First-principles data

RPBE run on LaIrSi3 (I4mm, No. 107) finished: density of electronic states g(E) within roughly 0.2 eV on either side of the Fermi level = 0.310 states/eV per atom